Simulation summary

Fe3CdCs2F12 [C2/m, #12]; r²SCAN+U shifted to the HSE06 gap; long-wavelength index of refraction 1.56; ε_∞ 2.44; refractive index n (λ = 589 nm) 1.58; Δn (long-wavelength limit) 0.061; optical birefringence at 589 nm 0.059; direct-transition absorption onset at α = 1 × 10⁴ cm⁻¹ 1.29 eV
AsTe2 [P21]; r²SCAN+rVV10 shifted to the HSE06 gap; long-wavelength index of refraction 4.32; ε_∞ 18.6; refractive index n (λ = 589 nm) 5.46; Δn (long-wavelength limit) 0.472; optical birefringence at 589 nm 1.697; direct-transition absorption onset at α = 1 × 10⁴ cm⁻¹ 0.53 eV
CrScBr6 [P-31c, #163]; r²SCAN+U+rVV10 shifted to the HSE06 gap; long-wavelength index of refraction 2.07; ε_∞ 4.30; refractive index n (λ = 589 nm) 2.18; Δn (long-wavelength limit) 0.072; optical birefringence at 589 nm 0.096; Abbe number 12
NH4Li2Be2F7 [Pnma, #62]; r²SCAN shifted to the HSE06 gap; long-wavelength index of refraction 1.35; ε_∞ 1.83; refractive index n (λ = 589 nm) 1.36; Δn (long-wavelength limit) 0.003; optical birefringence at 589 nm 0.003; Abbe number 130
C24H22Cl2CoN6O2 [P-1]; r²SCAN+rVV10 shifted to the HSE06 gap; long-wavelength index of refraction 1.71; ε_∞ 2.92; refractive index n (λ = 589 nm) 1.74; Δn (long-wavelength limit) 0.169; optical birefringence at 589 nm 0.181; Abbe number 36
magnesium orthostannate (Mg2SnO4) [Pbam, #55]; r²SCAN shifted to the HSE06 gap; long-wavelength index of refraction 1.78; ε_∞ 3.17; refractive index n (λ = 589 nm) 1.80; Δn (long-wavelength limit) 0.042; optical birefringence at 589 nm 0.047; Abbe number 47
AuTl2AsBr6 [P1, #1]; r²SCAN+rVV10 shifted to the HSE06 gap; long-wavelength index of refraction 2.37; ε_∞ 5.64; refractive index n (λ = 589 nm) 2.55; Δn (long-wavelength limit) 0.134; optical birefringence at 589 nm 0.169; direct-transition absorption onset at α = 1 × 10⁴ cm⁻¹ 3.15 eV
C28H22Cl2CuN6O2S2 [P-1, #2]; r²SCAN+rVV10 shifted to the HSE06 gap; long-wavelength index of refraction 1.87; ε_∞ 3.49; refractive index n (λ = 589 nm) 1.93; Δn (long-wavelength limit) 0.533; optical birefringence at 589 nm 0.604; Abbe number 19
HfCrAgS4 [P2, #3]; r²SCAN shifted to the HSE06 gap; long-wavelength index of refraction 2.85; ε_∞ 8.13; refractive index n (λ = 589 nm) 3.35; Δn (long-wavelength limit) 0.220; optical birefringence at 589 nm 0.464; direct-transition absorption onset at α = 1 × 10⁴ cm⁻¹ 2.19 eV
RhBaTeO6 [P312, #149]; r²SCAN shifted to the HSE06 gap; long-wavelength index of refraction 2.07; ε_∞ 4.27; refractive index n (λ = 589 nm) 2.48; Δn (long-wavelength limit) 0.181; optical birefringence at 589 nm 0.708; direct-transition absorption onset at α = 1 × 10⁴ cm⁻¹ 2.10 eV
silver(II) disulfate (AgS2O7) [P-1, #2]; r²SCAN shifted to the HSE06 gap; long-wavelength index of refraction 2.04; ε_∞ 4.14; refractive index n (λ = 589 nm) 3.25; Δn (long-wavelength limit) 0.828; optical birefringence at 589 nm 2.355; direct-transition absorption onset at α = 1 × 10⁴ cm⁻¹ 1.99 eV
Au2BaGeTe2Se2 [C2, #5]; r²SCAN+rVV10 shifted to the HSE06 gap; long-wavelength index of refraction 3.08; ε_∞ 9.52; refractive index n (λ = 589 nm) 3.30; Δn (long-wavelength limit) 0.346; optical birefringence at 589 nm 0.372; direct-transition absorption onset at α = 1 × 10⁴ cm⁻¹ 0.85 eV
SnCrCsS4 [Pm, #6]; r²SCAN+rVV10 shifted to the HSE06 gap; long-wavelength index of refraction 2.39; ε_∞ 5.71; refractive index n (λ = 589 nm) 2.59; Δn (long-wavelength limit) 0.237; optical birefringence at 589 nm 0.363; direct-transition absorption onset at α = 1 × 10⁴ cm⁻¹ 2.57 eV
α-potassium erbium tungstate; r²SCAN shifted to the HSE06 gap; long-wavelength index of refraction 2.06; ε_∞ 4.24; refractive index n (λ = 589 nm) 2.11; Δn (long-wavelength limit) 0.049; optical birefringence at 589 nm 0.052; Abbe number 31
SrNaB5O9 [P2_1/c, #14]; r²SCAN shifted to the HSE06 gap; long-wavelength index of refraction 1.58; ε_∞ 2.48; refractive index n (λ = 589 nm) 1.59; Δn (long-wavelength limit) 0.045; optical birefringence at 589 nm 0.046; Abbe number 81
C17H14BFN2O2 [P21]; r²SCAN+rVV10 shifted to the HSE06 gap; long-wavelength index of refraction 1.91; ε_∞ 3.64; refractive index n (λ = 589 nm) 2.11; Δn (long-wavelength limit) 0.251; optical birefringence at 589 nm 0.469; direct-transition absorption onset at α = 1 × 10⁴ cm⁻¹ 2.72 eV
Er2HoRb3O6 [C2/m, #12]; r²SCAN shifted to the HSE06 gap; long-wavelength index of refraction 1.82; ε_∞ 3.33; refractive index n (λ = 589 nm) 1.85; Δn (long-wavelength limit) 0.058; optical birefringence at 589 nm 0.062; Abbe number 43
CdTl2Cs2F6 [C2/m, #12]; r²SCAN shifted to the HSE06 gap; long-wavelength index of refraction 1.64; ε_∞ 2.69; refractive index n (λ = 589 nm) 1.67; Δn (long-wavelength limit) 0.019; optical birefringence at 589 nm 0.018; Abbe number 32
Na4Pa3TaN8 [R-3m]; r²SCAN shifted to the HSE06 gap; long-wavelength index of refraction 2.48; ε_∞ 6.13; refractive index n (λ = 589 nm) 2.62; Δn (long-wavelength limit) 0.474; optical birefringence at 589 nm 0.558; Abbe number 13
KSm(SO4)2 [P-1]; r²SCAN shifted to the HSE06 gap; long-wavelength index of refraction 1.64; ε_∞ 2.68; refractive index n (λ = 589 nm) 1.65; Δn (long-wavelength limit) 0.023; optical birefringence at 589 nm 0.024; Abbe number 75
TaBi2AgO6 [P2_1/c, #14]; r²SCAN shifted to the HSE06 gap; long-wavelength index of refraction 2.33; ε_∞ 5.41; refractive index n (λ = 589 nm) 2.42; Δn (long-wavelength limit) 0.084; optical birefringence at 589 nm 0.100; Abbe number 19
C7H7ClCuNO [P2_1/c, #14]; r²SCAN+rVV10 shifted to the HSE06 gap; long-wavelength index of refraction 1.81; ε_∞ 3.27; refractive index n (λ = 589 nm) 1.88; Δn (long-wavelength limit) 0.248; optical birefringence at 589 nm 0.288; direct-transition absorption onset at α = 1 × 10⁴ cm⁻¹ 2.59 eV
La2I3Cl3 [P-6]; r²SCAN shifted to the HSE06 gap with spin–orbit coupling; long-wavelength index of refraction 2.13; ε_∞ 4.54; refractive index n (λ = 589 nm) 2.21; Δn (long-wavelength limit) 0.016; optical birefringence at 589 nm 0.016; Abbe number 19
PbBaP2O7 [Pnma, #62]; r²SCAN shifted to the HSE06 gap; long-wavelength index of refraction 1.73; ε_∞ 2.98; refractive index n (λ = 589 nm) 1.75; Δn (long-wavelength limit) 0.014; optical birefringence at 589 nm 0.014; Abbe number 49
C12H13NO4S [P-1, #2]; r²SCAN+rVV10 shifted to the HSE06 gap; long-wavelength index of refraction 1.76; ε_∞ 3.11; refractive index n (λ = 589 nm) 1.81; Δn (long-wavelength limit) 0.323; optical birefringence at 589 nm 0.376; Abbe number 24
RaV2F6 [P-31m]; r²SCAN+U shifted to the HSE06 gap; long-wavelength index of refraction 1.51; ε_∞ 2.27; refractive index n (λ = 589 nm) 1.52; Δn (long-wavelength limit) 0.004; optical birefringence at 589 nm 0.004; Abbe number 68
BiInSe2 [R3m]; r²SCAN shifted to the HSE06 gap with spin–orbit coupling; long-wavelength index of refraction 5.23; ε_∞ 27.3; refractive index n (λ = 589 nm) 3.91; Δn (long-wavelength limit) 0.371; optical birefringence at 589 nm 0.227; direct-transition absorption onset at α = 1 × 10⁴ cm⁻¹ 0.29 eV
Bi3AsTe3 [P2_1/m, #11]; r²SCAN+rVV10 shifted to the HSE06 gap; long-wavelength index of refraction 6.75; ε_∞ 45.5; refractive index n (λ = 589 nm) 3.56; Δn (long-wavelength limit) 1.518; optical birefringence at 589 nm 1.583; direct-transition absorption onset at α = 1 × 10⁴ cm⁻¹ 0.64 eV
CuC3N3H4Cl [P-1, #2]; r²SCAN+rVV10 shifted to the HSE06 gap; long-wavelength index of refraction 1.80; ε_∞ 3.25; refractive index n (λ = 589 nm) 1.85; Δn (long-wavelength limit) 0.283; optical birefringence at 589 nm 0.319; Abbe number 25
MgZnSe2 [Cm]; r²SCAN+rVV10 shifted to the HSE06 gap; long-wavelength index of refraction 2.27; ε_∞ 5.15; refractive index n (λ = 589 nm) 2.38; Δn (long-wavelength limit) 0.014; optical birefringence at 589 nm 0.020; Abbe number 14
K2Mg2O3 [P21/c]; r²SCAN shifted to the HSE06 gap; long-wavelength index of refraction 1.65; ε_∞ 2.71; refractive index n (λ = 589 nm) 1.67; Δn (long-wavelength limit) 0.021; optical birefringence at 589 nm 0.023; Abbe number 40
CoCs3O3 [Cmcm, #63]; r²SCAN+U+rVV10 shifted to the HSE06 gap; long-wavelength index of refraction 1.81; ε_∞ 3.27; refractive index n (λ = 589 nm) 1.85; Δn (long-wavelength limit) 0.151; optical birefringence at 589 nm 0.180; Abbe number 24